Calculated properties

With r²SCAN, we obtain for Ca2CrO4 (space group I4/mmm) a formation energy of -2.83 eV/atom. Calculations on Ba5SrLa2Sn8 (space group I4/mmm) with GGA-PBEsol yield a lowest optical phonon at the zone centre (negative if imaginary) of 26.54 cm⁻¹. With CHGNet 0.3.0 (machine-learned potential), we obtain for monoclinic Sr2LaWO6 (space group C2/m, No. 12) (remark: without LO-TO splitting) a highest zone-center phonon frequency of 706 cm-1. Calculations on orthorhombic MnFe4Pt3 (space group Pmm2, No. 25) (at the lattice parameters of MnFe4Ni3) with GGA-PBEsol (remark: doubtful) yield a density of states within about 0.2 eV of the Fermi level of 1.214 states/eV per atom, a spin polarisation near the Fermi level of -3.28 % and a largest spin moment on one atom of 1.856 μB. Calculations on Cd4HgZnTe6 (space group P3m1) with GGA-PBEsol yield an elastic constant C33 of 77.63 GPa, an elastic constant C44 of 12.52 GPa, a Poisson's ratio (Hill average) of 0.344, a longitudinal speed of sound in a polycrystal of 3.178 km/s, a transverse speed of sound in a polycrystal of 1.551 km/s and an elastic Debye temperature of 161.8 K. Calculations on trigonal GeSe2 (germanium(IV) selenide) (space group P3121, No. 152) with HLE17 yield a mean electron effective mass of 0.83 m_e. Calculations on tetragonal CeSi2 (cerium disilicide) (space group I41/amd, No. 141) with HISS yield a computed band gap of 0.00 eV. Experiment gives CeSi2 (I41/amd) a band gap of 0 eV (ThSi2 type, a metal, no gap). With rVV10, we obtain for 1T-NiTe2 (space group P-3m1) a density of states within about 0.2 eV of the Fermi level of 0.580 states/eV per atom, a mean Fermi velocity of 5.378 10⁵ m/s and an energy relative to the R-3m structure of -47.03 meV/atom. With HSE, we obtain for tetragonal Zn2GePbP4 (space group I-4, No. 82) (remark: doubtful: it includes the strain energy of another functional's geometry) a formation energy of -0.14 eV/atom. Calculations on monoclinic La2AgSb2O (space group C2/m, No. 12) with GGA-PBEsol yield a density of 7.245 g/cm³, a mean distance to the nearest neighbour of 2.582 Å, a lattice constant a of 15.92 Å, a lattice constant b of 4.452 Å, a lattice constant c of 11.51 Å and a β of the conventional cell of 133.5 °. Calculations on hexagonal ordered ScAs0.5Sb0.5 (space group P63/mmc, No. 194) with HSE (remark: doubtful: it includes the strain energy of another functional's geometry) yield a formation energy of -1.37 eV/atom. Calculations on cubic Cr4AgHgSe8 (space group F-43m, No. 216) (tetrahedral magnetic structure) with LDA yield a net magnetic moment of 0.00 μB/atom. Calculations on cubic La3Au3Bi4 (space group I-43d, No. 220) (under an applied pressure of 2 GPa) with GGA-PBEsol yield a volume of 26.3 Å³/atom. With LDA, we obtain for monoclinic Cs2Cu2HfSe4 (space group C2, No. 5) (remark: doubtful: it includes the strain energy of another functional's geometry) a formation energy of -0.83 eV/atom. Calculations on monoclinic Ta2V2CrRh (space group Cm, No. 8) with PET-OMat-S (machine-learned potential) yield a volume of 14.9 Å³/atom. With r²SCAN, we obtain for monoclinic AgHSe (space group Cc, No. 9) (remark: doubtful: it relaxed to a cell whose proportions differ from the given one's by over 8%) a formation energy of -0.06 eV/atom. With PBEsol+D3, we obtain for zinc-blende indium monophosphide (space group F-43m, No. 216) (shear strain of +4.5% between the [001] and [110] directions) a hole mass (harmonic mean over directions) of 0.131 m_e, an energy relative to the unstrained cell of 6.823 meV/atom and a shear stress of 1.915 GPa. As measured, unstrained InP (F-43m) has a hole mass of 0.64 m_e (density-of-states). Calculations on orthorhombic Hf4Fe3Pt (space group Pmmm, No. 47) with LDA yield a computed band gap of 0.00 eV. Calculations on trigonal BaIrSiO6 (space group P312, No. 149) (shear strain of +2.25% between the [0001] and [11-20] directions) with HSE yield a largest spin moment on one atom of 1.582 μB. Calculations on cubic trivanadium silicide (-0.5% uniaxial deformation along [110]) with GGA-PBEsol yield a computed band gap of 0.00 eV. Measurements on unstrained V3Si (Pm-3n) find a band gap of 0 eV (a metal, no gap). With LDA, we obtain for trigonal ordered Al0.5Ga0.5N (space group P3m1, No. 156) a volume of 10.6 Å³/atom. With r2SCAN+D3(BJ), we obtain for hexagonal ordered InSe0.5S0.5 (space group P-6m2, No. 187) (-1% isotropic strain within the (0001) plane) a lattice constant a of 3.907 Å, a lattice constant c of 16.75 Å, a density of 5.110 g/cm³, a mean distance to the nearest neighbour of 2.574 Å, a shortest distance from In to its first shell of neighbours of 2.530 Å and a longest distance from In to its first shell of neighbours of 2.792 Å. Calculations on hexagonal Y2Co6Al3B (space group P-6m2, No. 187) (-1% uniaxial deformation along [0001]) with HSE (remark: doubtful) yield a spin polarisation near the Fermi level of 47.65 %, an energy relative to the unstrained cell of 0.747 meV/atom and a uniaxial stress, positive in tension of -1.643 GPa. With r²SCAN, we obtain for tetragonal BaPt2P (space group I41/amd, No. 141) (+3% isotropic strain within the (110) plane) a volume of 26.6 Å³/atom.